DFT results

compound  symmetry  functional  remark  calculated electronic band gap [eV]
Sc<sub>2</sub>OCl  P-3m1, No. 164  HSE06+D3  -  0.00
ThTl₆I₁₀  C2/m  HSE06 hybrid DFT  -  2.96
CeCs₂I₆  Fm3̄m  HSE06 hybrid DFT  -  1.79
Tl<sub>5</sub>Tm<sub>2</sub>Bi<sub>3</sub>Te<sub>10</sub>  Cmcm, No. 63  r²SCAN+rVV10  4f levels left out  0.94
Mn<sub>2</sub>TiRuO<sub>6</sub>  R3, No. 146  r²SCAN+U  -  0.22
NaBr2  R-3m  HSE06 hybrid DFT  -  2.89
TlLa<sub>2</sub>CuO<sub>6</sub>  R-3, No. 148  r2SCAN meta-GGA  -  0.78
LiInSi<sub>2</sub>Se<sub>6</sub>  Cc, No. 9  HSE06 hybrid DFT  -  2.90
K2CoH7  P-42m  r2SCAN meta-GGA  -  1.39
CaY<sub>2</sub>Se<sub>4</sub>  P2/m, No. 10  DD-r²SCANH with spin-orbit coupling  -  2.29
FrCsSe<sub>2</sub>  I-4m2, No. 119  HSE06 hybrid DFT  -  1.95
CaCuO<sub>2</sub>Br  Cmmm, No. 65  r²SCANh  -  0.75
In2HfI6  P21/c  HSE06 hybrid DFT  -  2.22
silylsodium  Pnma, No. 62  r2SCAN meta-GGA  -  2.04
Ba<sub>2</sub>Sr<sub>2</sub>Os<sub>2</sub>O<sub>9</sub>  P321, No. 150  r2SCAN meta-GGA  -  1.19
Li<sub>2</sub>NiP<sub>2</sub>  P2<sub>1</sub>/c, No. 14  HSE06 hybrid DFT  -  0.00